Calculated properties

rutile TiO2 (space group P42/mnm), Al on Ti's site next to F on O's site, charge -1, spin 1/2, about C1 symmetry, nucleus: O with 3 Ti at 1.88 to 2.03 Å, 2.03 Å from the atom with the most spin, mean of 2 alike
functional: HSE06
smallest-magnitude principal value of the ¹⁷O hyperfine tensor: 0.70 MHz
oxygen-17 hyperfine interaction tensor eigenvalue with the middle absolute value: 7.82 MHz
¹⁷O HFC principal value A<sub>ii</sub> (greatest in magnitude): 9.27 MHz
core-polarization contribution to the ¹⁷O isotropic hyperfine coupling constant: -1.11 MHz

the transition state of the gas-phase protolysis SnCl3F + HF → SnCl2F2 + HCl, singlet path
functional: ωB97X-D3(BJ)
Sn···Cl separation in the bond undergoing cleavage: 2.61 Å
Mayer bond order of the breaking Sn–Cl bond: 0.56
H···F separation in the bond undergoing cleavage: 1.22 Å
Mayer bond order of the breaking H–F bond: 0.36
Sn-F distance (forming bond): 2.05 Å
BO_Mayer(Sn–F) of the forming bond: 0.52

Cu (space group Fm-3m), solute Co on the (111) surface, unreconstructed, with the A step (close-packed, with a square microfacet), on the vicinal (557) surface with terraces 12.4 Å wide, one Co per 7.6 Å of step
functional: RPBE on rescaled PBEsol geometries
remark: the same calculation in r2SCAN+rVV10 missed its lab check; the binding is too near zero to tell its sign
energetic preference for the best step site over the best terrace site (positive for accumulation at steps): 0.05 eV
change in step line energy upon Co segregation from the terrace to the step edge: -6 meV/Å
log₁₀ of the step/terrace Boltzmann population ratio per site at 25 °C (lowest-energy site of each, dilute limit): 0.8
log₁₀ of the step/terrace Boltzmann population ratio per site at 200 °C (lowest-energy site of each, dilute limit): 0.5
log₁₀ of the step/terrace Boltzmann population ratio per site at 400 °C (lowest-energy site of each, dilute limit): 0.4

bare (110)-oriented molybdenum surface, C atom (in C2H6NSi; bonded to 3 H and N; one of 2 alike) of reacted SiH3(NMe2) (split into C2H6NSi (on Mo) and 3 × H (on Mo)), coverage 0.89 per nm²
functional: RPBE ΔSCF on r2SCAN+rVV10 geometries
remark: its lab check passed, but had no case like this; other products may be lower; the hole is probably overscreened in this small cell; a charge-transfer final state, so the main line may lie higher
E<sub>B</sub>(C 1s) (E<sub>F</sub> = 0, calibrated to one experimental line): 285.82 eV

amorphous oxide with a metal composition of In:Ga:Zn = 2:3:1, In atom (bonded to 6 O at 2.16 to 2.29 Å), defect-free, quenched sample 5
functional: r2SCAN with semicore states
remark: such values missed their lab check, which had only other elements; a learned potential made the glass
quadrupole coupling constant C_Q of ¹¹⁵In: 134 MHz

cleavage of the Si–Ge bond by HF in water for the Si(OH)<sub>3</sub>-Ge(GeH<sub>3</sub>)<sub>3</sub> cluster model of SiGe, 3 further explicit waters, etchant at 1 mol/L, associative path
functional: LC-ωPBE-D3(BJ)/SMD//B3LYP-D4
remark: this method missed its lab check; the change with temperature is unreliable; ωB97M-V's barriers for Ge and SiGe are far above those from measured etch rates
log₁₀(k<sub>TST</sub>/s⁻¹) per bond (80 °C, [etchant] = 1 M): 1.7

surface Co(CO)<sub>2</sub> splitting into Co(CO) and CO, all adsorbed, on Al/Co-terminated CoAl(110) precovered with 6.6 CO per nm², 0.91 nm² cell
functional: rev-vdW-DF2
Co-C bond length in the transition state (breaking bond): 2.53 Å
rigid-slab imaginary frequency at the first-order saddle point, given as a positive number: 94 cm^-1
Q<sub>ads</sub>^TS (Bader, net): -0.81 e
ZPE correction to the forward barrier: -0.03 eV

hexagonal GaN, defect pair of a substitutional Fe impurity at the Ga site and a substitutional Sc impurity at the Ga site (FeGa–ScGa), charge +1, spin 2, about C1 symmetry, nucleus: Ga with 4 N at 1.93 to 2.01 Å, 3.15 Å from the atom with the most spin
functional: PBEsol on HSE06 geometries
remark: the isotropic part lacks core polarization
⁶⁹Ga isotropic hyperfine coupling: 12.4 MHz
anisotropic part (A∥ − a<sub>iso</sub>)/2 of the ⁶⁹Ga hyperfine interaction: -0.39 MHz

neutral Ta atom interacting with a neutral Hg atom in vacuum, lowest electronic state found, classical scattering by the repulsive part of the potential, by centre-of-mass energy
functional: scalar-relativistic LDA
remark: not checked against measurements
σ<sub>MT</sub>(E = 100 eV): 5.61 Å²
σ<sub>MT</sub>(E = 300 eV): 3.71 Å²
σ<sub>MT</sub>(E = 1000 eV): 2.22 Å²
σ<sub>MT</sub>(E = 3000 eV): 1.31 Å²

Ta(CH<sub>3</sub>)<sub>3</sub>Cl<sub>2</sub> on Al<sub>3</sub>Ta(110) with Al termination and an Ta precoverage of 17.9 per nm², 1.4 nm² cell
functional: rev-vdW-DF2
remark: this method missed its lab check on clean surfaces; it may split as it lands; it binds differently on the clean surface
coverage-induced change in adsorption energy from the clean surface (positive if weaker): -4.94 eV

F-terminated α-Al<sub>2</sub>O<sub>3</sub>(0001) (10.2 F/nm²), ligand transfer F* + SiCl3(CH3) → Cl* + SiFCl2(CH3), which hands Cl to a top Al atom (originally bonded to 2 O and 2 F), 1.37 nm² cell
functional: r2SCAN+rVV10
remark: this method missed its lab check on barriers; the barrier may be largely the molecule's release from another site; the starting site has a lower form
E<sub>a</sub> from the adsorbed state: 0.59 eV
ΔE<sub>TS</sub> (relative to the separated reactants): 0.05 eV
barrier for the reverse step, starting from the adsorbed products: 0.62 eV

Si vacancy on the Mo/Si-terminated (103) surface of C11b MoSi<sub>2</sub>, ideal cut
functional: r2SCAN
remark: this method missed its lab check on pure metals' adatoms; may include the magnetism of the slab's underside; uses lower magnetic states in which it wasn't relaxed; this ideal face wouldn't be stable in equilibrium; may not be converged with the cell's size
activation energy for diffusion along [010] (formation + migration), stoichiometric crystal at 300 °C: 2.27 eV
Arrhenius activation energy for diffusion (formation + migration) at right angles to [010], stoichiometric material at 300 °C: 3.16 eV

fluorinated wurtzite ZnO(10-10) with 11.9 F per nm², Mo atom (bonded to 2 O and 2 Cl, and to O and F of the surface) of intact adsorbed MoO2Cl2, coverage 0.75 per nm²
functional: PBEsol ΔSCF on r2SCAN+rVV10 geometries
remark: its lab check passed, but had no case like this; the surface is metastable, as it has a lower form; partly dissociated, with a bond stretched by over 18%; its calibration, in a metal, may not carry over; at best metastable, as a reacted form is lower; a bond of the surface opens; less sure, as electrons probably drifted into a level that the hole pulls down; functionals disagree widely; less sure for a transition metal in a compound
BE(Mo 3d5/2) relative to E<sub>vac</sub> of the surface prior to adsorption (single-line experimental calibration): 238.49 eV

H-Si(111) surface with each top Si atom singly terminated, etch step (*Si)GeF3 → *SiF + GeF2(g) (GeF2 leaving), 1.15 nm² cell
functional: HSE06-D3(BJ)//r2SCAN+rVV10
remark: r2SCAN+rVV10 missed its lab check on barriers
activation energy barrier: 1.29 eV

gaseous Sn(dmamp)2, name: bis(1-dimethylamino-2-methyl-2-propoxo)tin
functional: G0W0@ωB97X-D3(BJ)//ωB97X-D3(BJ)
remark: not checked against measurements
vertical ionization energy from occupied level 8 (counted from the HOMO, degenerate levels as one): 12.5 eV
vertical ionization energy from occupied level 9 (counted from the HOMO, degenerate levels as one): 13.2 eV
vertical ionization energy from occupied level 10 (counted from the HOMO, degenerate levels as one): 13.5 eV
vertical ionization energy from occupied level 11 (counted from the HOMO, degenerate levels as one): 13.8 eV
vertical ionization energy from occupied level 12 (counted from the HOMO, degenerate levels as one): 14.2 eV
vertical ionization energy from occupied level 13 (counted from the HOMO, degenerate levels as one): 14.5 eV

Mo substituting for Ni at the (011) twin boundary in MnP-type NiSi, 3.01 solute atoms per nm²
functional: LAK + Landauer transport
remark: the same calculation in r2SCAN missed its lab check on pure metals' clean boundaries; may not be converged
solute contribution to the specific grain boundary resistance: 0.49 fΩ m²
RA product: 2.38 fΩ m²
mean electron reflection probability: 57.1 %
Landauer conductance per unit area: 0.2402 ×10¹⁵ S/m²

antipolar orthorhombic (Pbca) HfO2 with Sr on 6.25% of the cation sites and compensating vacancies on 3.12% of the O sites, clamped to the polar phase's (111) plane at +2% biaxial strain, in its own lowest orientation, one quasi-random Hf30Sr2O62 cell
functional: HSE06 on r2SCAN+rVV10 geometries
remark: not checked against measurements
computed band gap (counting any defect levels): 5.73 eV

amorphous In-Zn-O with In:Zn = 1:2, O atom (bonded to 3 In and 1 Zn; 2.64 Å from the defect) at interstitial H (charge -1; as H on metal; nearest metals Zn at 1.6 Å, In at 1.8 Å, Zn at 2.4 Å, Zn at 2.9 Å and Zn at 3.1 Å)
functional: r2SCAN
remark: not checked against measurements; a learned potential made the glass; usually not the lowest form at this charge; without the cell's charged background, about 0.2 eV higher per unit of positive charge; with the core hole its sign may differ
initial-state O 1s core-level shift (CLS) from the mean O binding energy in the defect-free film: -0.02 eV
initial-state O 1s core-level binding energy shift relative to the same atom in the defect-free structure: -0.26 eV

the gas-phase protolysis InCl3 + PH3 → In(PH2)Cl2 + HCl
functional: transition-state theory with Eckart tunneling on ωB97M-V//ωB97X-D3(BJ)
remark: this method missed its lab check on rates
log10 of the per-collision reaction probability at 100 °C in the high-pressure limit: -12.6
log10 of the per-collision reaction probability at 200 °C in the high-pressure limit: -10.8
log10 of the per-collision reaction probability at 300 °C in the high-pressure limit: -9.6
log10 of the per-collision reaction probability at 400 °C in the high-pressure limit: -8.7

(111)-oriented CaF<sub>2</sub> surface, reaction Ca(TMEDA)* + 2 F* → Ca vacancy + CaF2(TMEDA)(g) (TMEDA = tetramethylethylenediamine) at a top Ca atom (originally bonded to 7 F), 1.52 nm² cell
functional: RPBE//r2SCAN+rVV10
remark: not checked against measurements
energy required for desorption of the etch product: 3.12 eV

bixbyite In2O3 (space group Ia-3), Re on In's site, on the In site with 6 O neighbours at a mean 2.18 Å, net spin 2 μB at charge +2 and 3 μB at charge +1, in a metastable form at charge +2
functional: r2SCAN
remark: this method missed its lab check
ε(2+/+) − E<sub>v</sub>: 1.24 eV
E<sub>c</sub> − ε(2+/+): 0.43 eV

single Ni adatom on uncoated RuO<sub>2</sub>(110)
functional: rev-vdW-DF2
remark: the same calculation in r2SCAN+rVV10 missed its lab check on barriers
adatom migration barrier for hopping in the most favorable direction: 0.370 eV
ΔE<sub>hop</sub>, second easiest direction: 1.433 eV

Ru(CO)<sub>4</sub> on RuAl(100) with Al termination and an H precoverage of 13.0 per nm², 1.07 nm² cell
functional: rev-vdW-DF2
remark: this method missed its lab check on clean surfaces; the layer rearranges into a higher form than its reference, and a lower one may exist; it may split as it lands
adsorption energy E<sub>ads</sub> (negative = bound): -2.97 eV
coverage-induced change in adsorption energy from the clean surface (positive if weaker): 0.11 eV

zincblende InSb (space group No. 216), interstitial Mn (Mn<sub>i</sub>), with the pure elements as reservoirs
functional: rev-vdW-DF2 with HSE06 band edges
remark: an unsure finite-size correction; a lower state may be missing; not checked against measurements
formation energy with the Fermi level at midgap: 1.18 eV
q minimizing the formation energy E<sub>f</sub>(q) at E<sub>F</sub> = E<sub>g</sub>/2 above the VBM: 2 e